DFT-HSE06 run on tetragonal ordered ZnSe0.8Te0.2 (space group I-4m2), -2% biaxial strain in the (100) plane finished: calculated E_g^dir = 1.977 eV, energy difference ΔE with respect to the unstrained lattice = 6.919 meV atom⁻¹, avg. in-plane stress (+ = tension) = -2.307 GPa